First-principles data

## bare Co(0001), surface Co atom (bonded to 9 Co, and to B of the adsorbate; level with the adsorbate-free surface's top heavy atom) beside the adsorbed product of the step BH3 → BH2* + H*, coverage 1.19 per nm²
r2SCAN ΔSCF on r2SCAN+rVV10 geometries results
remark: its lab check passed, but had no case like this; the product may have lower forms; about the mean of a spin-split line
core-level Co 2p3/2 binding-energy shift (relative to the substrate's own line): -0.04 eV
initial-state part of the Co 2p3/2 shift (relative to the substrate's own line): -0.07 eV
final-state (screening) part of the Co 2p3/2 shift (relative to the substrate's own line): 0.03 eV

## clean CoSi2(111) surface with Si–Co–Si trilayer termination, surface Co atom (bonded to 7 Si, and to I and Ti of the adsorbate; 0.4 Å below the adsorbate-free surface's top heavy atom; one of 2 alike) beside reacted TiI4 (split into I3Ti (on Co and Si) and I (on Co and Si)), coverage 0.91 per nm²
RPBE ΔSCF on r2SCAN+rVV10 geometries results
remark: its lab check passed, but had no case like this; other products may be lower
core-level Co 2p3/2 binding-energy shift (relative to the substrate's own line): -0.13 eV